hexagonal YbHgSn (P63mc), +2% biaxial strain in the (0001) plane; PBEsol; wavenumber of the lowest-lying optical phonon at the Brillouin zone centre (negative if imaginary) 49.47 1/cm
rhombohedral Pb4HgSe2Te3 (R3m); GFN1-xTB (tight binding); wavenumber of the lowest-lying optical phonon at the Brillouin zone centre (negative if imaginary) 43.96 1/cm
cubic SrCaAuSb (F-43m), -0.75% uniaxial strain along [100]; r2SCAN; wavenumber of the lowest-lying optical phonon at the Brillouin zone centre (negative if imaginary) 43.03 1/cm
orthorhombic ordered Cd0.4Hg0.6S0.6Se0.4 (Imm2), +2.4% biaxial strain in the (001) plane; Stillinger-Weber (force field); wavenumber of the lowest-lying optical phonon at the Brillouin zone centre (negative if imaginary) 43.80 1/cm